DFT results

According to r2SCAN meta-GGA, Ti<sub>6</sub>ZnGa<sub>2</sub> in C2/m has a Ga 4p orbital occupancy per atom of 2.7 and an occupied Ga 4p band center relative to the Fermi level of -2.59 eV.

According to r²SCAN+rVV10, C14H6Br2S4 in P21/c has a C 2p orbital occupancy per atom of 3.0, a H 1s orbital occupancy per atom of 0.7, an occupied H 1s band center relative to the valence band maximum of -7.13 eV, a S 3p orbital occupancy per atom of 3.9, an occupied S 3p band center relative to the valence band maximum of -4.46 eV and a Br 4p orbital occupancy per atom of 5.0.

At the r2SCAN meta-GGA level, Li<sub>4</sub>RuH<sub>6</sub> in R-3c shows a Ru 4d orbital occupancy per atom of 7.8, an occupied Ru 4d band center relative to the valence band maximum of -0.97 eV, a H 1s orbital occupancy per atom of 1.3 and an occupied H 1s band center relative to the valence band maximum of -3.09 eV.

According to r2SCAN meta-GGA, ScPt2Al2 in P21/m has a Sc 3d orbital occupancy per atom of 1.7, an occupied Sc 3d band center relative to the Fermi level of -2.64 eV, a Pt 5d orbital occupancy per atom of 9.0, an occupied Pt 5d band center relative to the Fermi level of -4.08 eV, an Al 3p orbital occupancy per atom of 2.3 and an occupied Al 3p band center relative to the Fermi level of -3.72 eV.

According to r²SCAN+U, Ra<sub>2</sub>MnPuO<sub>6</sub> in Fm-3m has a Mn 3d orbital occupancy per atom of 4.8, an occupied Mn 3d band center relative to the valence band maximum of -4.29 eV, a Pu 6d orbital occupancy per atom of 1.7, an occupied Pu 6d band center relative to the valence band maximum of -3.82 eV, a Pu 5f orbital occupancy per atom of 4.8 and an occupied Pu 5f band center relative to the valence band maximum of -1.73 eV.

According to r²SCAN+rVV10, Ba<sub>2</sub>ThTiS<sub>6</sub> in C2/m has a S 3p orbital occupancy per atom of 4.9 and an occupied S 3p band center relative to the valence band maximum of -1.91 eV.

According to r2SCAN meta-GGA, Ir<sub>2</sub>VGa in I4/mmm has a Ga 4p orbital occupancy per atom of 2.5 and an occupied Ga 4p band center relative to the Fermi level of -4.61 eV.

At the r2SCAN meta-GGA level, VWRh<sub>6</sub> in P-6m2 shows a V 3d orbital occupancy per atom of 3.8, an occupied V 3d band center relative to the Fermi level of -2.28 eV, a W 5d orbital occupancy per atom of 4.7, an occupied W 5d band center relative to the Fermi level of -3.54 eV, a Rh 4d orbital occupancy per atom of 8.2 and an occupied Rh 4d band center relative to the Fermi level of -3.35 eV.